Calculated properties

crystal  space group  system  method  remark  result
non-crystalline SiO₂ with 4.1 surface OH groups per square nanometer  -  reaction O-H* + MoO2Cl2 → O-MoO2Cl* + HCl at a full inhibitor layer of pinacolborane (bound by HBpin + H* → BC6H12O2* + H2; 2.8 per nm²), less one molecule per cell,, 1.45 nm² supercell, gas pressure 10 Pa  transition-state theory on optB88-vdW//r²SCAN+rVV10  not checked against measurements; one patch of a glass that a learned potential made; the slab has a lower form; with estimated vibrations  activation energy for reaction out of the adsorbed state from the Arrhenius equation at 400 °C 0.59 eV; log10 of the surface reaction rate constant relative to the adsorbed state, k in s⁻¹, T = 400 °C 7.3; log10(k_rev/s⁻¹) at 400 °C 10.5; Arrhenius desorption energy E_des of the gaseous product, T = 400 °C 0.44 eV; log10 of the first-order rate constant for desorption of the gaseous product in s⁻¹ at 400 °C 12.4; log10 of the fraction of impinging molecules that react at 400 °C -4.4
tetragonal (P42/nmc) HfO2 with Al on 12.5% of the cation sites and compensating vacancies on 3.12% of the O sites  -  clamped to the polar phase's (111) plane at +2% biaxial strain, in its own lowest orientation, one quasi-random Hf28Al4O62 cell  PBEsol  not checked against measurements; the tetragonal cell is distorted, and is tetragonal only on average  direction-averaged optical permittivity 4.80
an N vacancy near the interface of Si3N4 on the polar faces of Al0.25Ga0.75N  -  3.9 Å into the Al0.25Ga0.75N from interface 1, the metal face, (0001), of Al0.25Ga0.75N against Si3N4, total charge +2, reaction: H in the N vacancy → the vacancy + H on a nearby anion  HISS  one path at one site in one model; not checked against measurements  Ea (forward) 2.55 eV
SiGe (F-43m) with N on 1.56% of the Si sites (3.7×10²⁰ cm⁻³)  -  ordered alloy, periodic array of neutral dopants, at the undoped r2SCAN lattice, no spin-orbit coupling  LAK on r²SCAN geometries  not checked against measurements  VBM shift upon doping, with host-core alignment -0.024 eV; spectral weight retained by the valence band edge 97 %; N contribution to the valence band maximum 0.8 %; doping-induced conduction band edge shift (aligned at the host cores) 0.020 eV; Bloch spectral weight of the CB edge 83 %; N contribution to the conduction band minimum 1.6 %
the gas-phase dissociative electron attachment e⁻ + RhH(CO)3 → Rh(CO)3⁻ + H  -  -  r²SCAN-D4//ωB97X-D3(BJ)  not checked against measurements  reaction threshold energy from thermochemistry at 0 K 0.44 eV
cubic CoSi₂  Fm3̄m, #225  Ptᵢ diffusion  r2SCAN  -  q_Bader(Pt) at the transition state -1.79 e; Pt magnetic moment at the saddle point 0.0 Bohr magnetons; defect relaxation volume in the saddle-point configuration 21.6 Å^3; closest Pt-Si contact in the saddle-point configuration 2.30 Å; closest Pt-Co contact in the saddle-point configuration 2.67 Å
clean strained-Si (001) surface (2×1, −3.0% in-plane strain)  -  reaction Ge (second layer) + Si (top layer) → Ge (top layer) + Si (second layer) (direct exchange between the top two layers; the two bonded atoms swap places directly, with no adatom or vacancy to help), 2.22 nm² surface cell  r²SCAN+rVV10  not checked against measurements; a bare dimer is flat rather than buckled in some state  reaction energy, E(products) − E(reactants) -0.37 eV
interstitial O₂ molecule in a-InGaZnO of composition In:Ga:Zn = 1:3:2  -  at a void-edge site hosting molecular O₂ (S = 1) at q = 0, neither O coordinated to a metal, EF = EC, O₂ gas reference  HSE06  a learned potential made the glass; not checked against measurements, and a related check on crystals missed; without dispersion; one site in one model  ΔEf (charge 0) 1.00 eV; ΔEf (charge -1) 0.38 eV; ΔEf (charge -2) -0.78 eV
hexagonal Zr  P6₃/mmc, #194  vacancy-mediated migration of Mo, occupying the Zr lattice site, associated with a missing Zr atom  PBEsol on r²SCAN geometries  the same calculation in r2SCAN missed its lab check on differences between solutes; a lower path may be missing  Q with thermal equilibrium vacancies 2.60 eV; activation energy for diffusion with a frozen-in vacancy concentration 0.43 eV
hexagonal ZrB₂  P6/mmm, #191  Mo_{Zr} defect, rich limits from the elemental reference phases or the onset of spontaneous vacancy formation, neglecting secondary compound phases  RPBE on r²SCAN geometries  not checked against measurements; may not be converged with the cell's size  solution energy of Mo under Zr-rich conditions, relative to bulk Mo 2.33 eV; solution energy of Mo under B-rich conditions, relative to bulk Mo -0.66 eV
fluorine substituting for oxygen in amorphous indium gallium zinc oxide (In:Ga:Zn = 1:2:1)  -  O site, d(O–Ga) = 1.84, 1.93 Å, d(O–In) = 2.10 Å and d(O–Zn) = 2.30 Å in the defect-free cell  HSE06 (relaxed in HSE06)  a learned potential made the glass; not checked against measurements; one site in one model  incorporation energy of ½F₂ into the O vacancy (initial charge 0, final charge +1, Fermi energy at the CBM, negative if exothermic) -3.56 eV; incorporation energy of ½F₂ into the O vacancy (initial charge +2, final charge +1, Fermi energy at the CBM, negative if exothermic) -4.36 eV
the aqueous cleavage of the Si-O bond of SiF3-OB(OH)3⁻ (a cluster model of borosilicate glass) by water (helped by H3PO4)  -  3 further explicit waters, etchant at 1 mol/L, associative path  LC-ωPBE-D3(BJ)/SMD//B3LYP-D4  this method missed its lab check  Gibbs free energy of the reactant complex relative to the separated reactants at 25 °C -1.2 kJ/mol; G_rel of the 1st TS (forming Si–O bond, 25 °C, zero at separated reactants) 23.8 kJ/mol; Gibbs free energy of the first intermediate (adduct) relative to the separated reactants at 25 °C 8.7 kJ/mol; G(TS2) − G(separated reactants) for H transfer at 25 °C 20.0 kJ/mol; ΔG(IM2) relative to isolated reactants (adduct, T = 25 °C) -3.1 kJ/mol; TS3 free energy referenced to the free reactants (H transfer, 25 °C) 5.6 kJ/mol
polar orthorhombic (Pca21) Hf0.5Zr0.5O2 with In on 12.5% of the cation sites and Nb on 12.5% of the cation sites  -  stress-free, one quasi-random Hf12Zr12In4Nb4O64 cell  r²SCAN+rVV10  not checked against measurements  a 5.255 Å; unit-cell edge b 5.024 Å; c-axis lattice constant 5.063 Å
aqueous cleavage of the Ga-O bond of Ga(OH)2(H2O)-OZn(OH)(H2O)2 (a cluster model of an oxide of In, Ga, Zn or Sn, such as IGZO or ITO) by oxalic acid  -  3 additional explicit waters, etchant concentration 1 mol/L, via initial coordination of the entering group to the metal  ωB97M-V/SMD//B3LYP-D4  this method missed its lab check; no saddle was found, so a constrained structure stands in for it; includes the metal's uptake of water; the metal may hold too few waters; forms with a further bridge, which can be much lower, were left out  electronic energy of the second transition state (formation of the Ga–O bond) with respect to the isolated reactants -107.3 kJ/mol; ΔE_elec of TS4 (Ga–O cleavage) vs. separated reactants -103.0 kJ/mol
HfZrO4  Pc  Cu on Hf's site, polar orthorhombic phase, Hf and Zr in alternate (001) planes, charge -1, spin 1, about C1 symmetry, nucleus: O with 2 Zr at 2.07 to 2.17 Å and 1 Hf at 2.15 Å, 2.44 Å from the atom with the most spin  PBEsol on HSE06 geometries  -  isotropic ¹⁷O hyperfine constant A_iso -6.44 MHz; ¹⁷O dipolar hyperfine coupling T (A∥ = a_iso + 2T) -5.12 MHz; ¹⁷O quadrupole coupling constant -1.62 MHz; net unpaired spin inside the atomic Voronoi polyhedron 0.067 electrons
gas-phase dissociative ionization e⁻ + Mo(C4H6)(CO)4 → Mo(CO)4 + 1,3-C4H6⁺ + 2 e⁻  -  ligand: butadiene  PBE0-D3(BJ)//ωB97X-D3(BJ)  not checked against measurements  reaction threshold energy from thermochemistry at 0 K 10.76 eV
α-PbO2-type TiO2 with 2 Nd for Ti and 1 O vacancy in 8 formula units  -  lowest arrangement found, stress-free  HSE06 on r²SCAN+rVV10 geometries  the same calculation in r2SCAN+rVV10 missed its lab check; the rutile cell is partly reconstructed; the α-PbO2-type cell is probably only metastable; the α-PbO2-type cell is partly reconstructed; these methods wrongly put other TiO2 phases below rutile; the α-PbO2-type cell's phonons weren't tested  relative energy (rutile = 0) -120.6 meV per formula unit
lattice diffusion of Ag in fcc Au  -  -  RPBE  the same calculation in r2SCAN missed its lab check  relative energy of substitutional Ag, referenced to the most stable Ag state there 0.00 eV; energy difference between the substitutional Ag–vacancy pair on Au sites and the most stable state of Ag there 0.29 eV
Th at the Ir(111)/TaN(0001) coincidence interface with Ta-terminated WC-type TaN  -  1 solute per 1.02 nm², 16:13 surface unit cell match, twist angle 13.9°, TaN strain 2.7% and 2.7%  RPBE  the same calculation in r2SCAN missed its lab check; an idealized interface, with no sites tried inside the TaN; the conductor would break within itself first  Rice-Wang change in work of separation per solute atom, solute on the Ir fracture surface (negative if embrittling) -3.21 eV
F occupying the oxygen site in a-InGaZnO₄  -  mean over 3 sites with 1 In + 2 Ga + 1 Zn around the replaced O  HSE06  a learned potential made the glass; not checked against measurements; some sites trap no further electrons; some of its traps are shallow in r2SCAN, and may ionise in a larger cell  Ec − ε(+/-) -0.81 eV
reaction Co(iPr-amd)* → Co(CH3CH(CH2)NC(CH3)NCH(CH3)CH3)* + H* on Al/Co-terminated CoAl(110)  -  iPr-amd: N,N'-diisopropylacetamidinate  r²SCAN+rVV10//rev-vdW-DF2  the same calculation in rev-vdW-DF2 missed its lab check; the energy of spin polarization is rev-vdW-DF2's; the program warned about an electronic state; the slab's lower magnetic state isn't used  forward activation barrier from the adsorbed reactant 0.76 eV
an extra F atom in amorphous Mo2C  -  mean over cells, without zero-point energy  r2SCAN  not checked against measurements; a most stable site has a host atom moved to another place, and a lower one may have been missed; a site's energy may be too low, if the glass itself settled; a learned potential made the glass  solution energy E_sol at the lowest-energy site (per atom, referenced to F₂ gas) -1.97 eV
the reaction C2H4* → 2 CH2* on Al-terminated RuAl(100)  -  -  optB88-vdW//rev-vdW-DF2  the same calculation in rev-vdW-DF2 missed its lab check  forward activation barrier from the adsorbed reactant 2.13 eV; apparent activation barrier, referenced to the gas-phase reactant 1.11 eV
amorphous Si3N4 with 4.3 NH2 and 4.3 NH per nm²  -  surface N atom (bonded to 3 Si, and to Hf of the adsorbate; 2.1 Å below the adsorbate-free surface's top heavy atom) beside the adsorbed product of the step N-H* + HfCl4 → N-HfCl3* + HCl, coverage 0.86 per nm²  PBEsol ΔSCF on r²SCAN+rVV10 geometries  its lab check passed, but had no case like this; one small patch, and a learned potential made the glass; the surface is metastable, as it has a lower form; the product may have lower forms  binding energy Eb of the nitrogen 1s level with respect to the vacuum level of the surface without adsorbates (calibrated to one measured line) 401.80 eV; N 1s BE shift from the substrate signal 0.63 eV